We ran r2SCAN on a (0001)-oriented hexagonal HoAgSn surface (P6₃mc) (terminated by Ag over Sn) and found that its WF is 4.88 eV.
We ran r2SCAN on a (101)-oriented tetragonal NdRh₂Si₂ surface (I4/mmm) (terminated by Si over Rh) and found that its WF is 4.83 eV.